At the r²SCAN+rVV10 level, Ba$_4$Fe$_2$S$_4$I$_5$ (space group I4/m, No. 87) shows a heat of formation of -1.78 eV/atom. According to DFT (PBE), LiInI$_4$ (space group R3, No. 146) has a mass per unit volume of 3.18 g/cc, an E$_{hull}$ (compound itself excluded from the hull) of -26 meV atom⁻¹ and a crystal binding energy relative to isolated atoms of 2.31 eV/atom. At the r²SCAN+rVV10 level, Rb$_2$PoBr$_6$ (space group P4$_2$/m, No. 84) shows a calculated direct gap E$_g$^dir of 3.40 eV. According to r²SCAN+rVV10, Cs$_2$MgSnPo$_4$ (space group I-42m, No. 121) has a calculated electronic band gap of 1.02 eV. According to DFT (PBEsol), AcBC2N2 (space group C2/c) has a mass per unit volume of 5.55 g/cc. According to a study of an altermagnet's splitting in HSE06 (with r²SCAN's k-mesh correction), CuMnTeI (space group I212121) (remark: from a coarse k-mesh) has a HSE06 mean altermagnetic band splitting of 0.085 eV. In the lab, CuFe2O4 (phase not stated) shows a formation enthalpy of -231.35 kcal/mol, or -1.4332 eV/atom (298 K). At the DFT (r2SCAN) level, CuFe$_2$O$_4$ (space group P1, No. 1) shows a heat of formation of -1.34 eV/atom. According to r²SCAN+rVV10, Cs$_2$LiScCl$_6$ (space group R-3m, No. 166) has a calculated direct gap E$_g$^dir of 4.27 eV. At the DFT (r2SCAN) level, CsFeZrTe3 (space group Cmcm) shows a max. atomic moment of 3.10 Bohr magnetons, a μ_0M_s of 0.00 T, an abs(P(E$_F$)) of 0.0 % and a lowest energy among non-FM spin configurations, referenced to FM of -22.1 meV per magnetic atom. At the DFT (r2SCAN) level, Mn$_3$Al (space group I4/mmm, No. 139) shows a heat of formation of -0.19 eV/atom. According to DFT (r2SCAN), Nb2Co3Si (space group P63/mmc) has a mass per unit volume of 8.60 g/cc, an E$_{hull}$ (compound itself excluded from the hull) of 33 meV atom⁻¹, a crystal binding energy relative to isolated atoms of 5.64 eV/atom and a DOS at the Fermi level of 0.98 per eV per atom. At the DFT (r2SCAN) level, Mn$_3$Re$_2$O$_{12}$ (space group R-3, No. 148) shows a magnetization M of 0.00 μ_B/atom.